Formula; Symmetry; Functional; Volume [Å³/atom]
Cu2N4PTa; Pc, No. 7; r2SCAN+rVV10; 11.0
AuBaNa; P-62m, No. 189; PBE; 32.6